When orthorhombic Ta3B4 [Immm, orthorhombic] (r2SCAN-relaxed structure, a < b < c) is calculated with LAK, the G/A (ballistic) across (111) is 0.714 ×10¹⁵ S/m².

When cubic Li [Fm-3m, cubic] (DFT-r2SCAN optimised crystal structure) is calculated with r2SCAN, the G/A (ballistic) across (001) is 0.751 ×10¹⁵ S/m², the G/A (ballistic) across (110) is 0.795 ×10¹⁵ S/m² and the G/A (ballistic) across (111) is 0.779 ×10¹⁵ S/m².

We ran r²SCAN + spin-orbit coupling on hexagonal Sn3NiHf5 [P6_3/mcm, hexagonal] (DFT-r2SCAN optimised crystal structure) and found that its G/A (ballistic) across (0001) is 0.602 ×10¹⁵ S/m², its G/A (ballistic) across (10-10) is 0.278 ×10¹⁵ S/m², its G/A (ballistic) across (11-20) is 0.283 ×10¹⁵ S/m² and its G/A (ballistic) across (10-11) is 0.500 ×10¹⁵ S/m².

We ran r2SCAN on LiPd2Tl [I4/mmm] (r2SCAN structure) and found that its G/A (ballistic) across (001) is 0.836 ×10¹⁵ S/m², its G/A (ballistic) across (100) is 0.456 ×10¹⁵ S/m², its G/A (ballistic) across (110) is 0.523 ×10¹⁵ S/m², its G/A (ballistic) across (101) is 0.578 ×10¹⁵ S/m² and its G/A (ballistic) across (111) is 0.552 ×10¹⁵ S/m².